{"compound": "trigonal Sr2MgH6", "space_group": "P-3m1, trigonal", "method": "r2SCAN+rVV10", "incompressibility [GPa]": 48}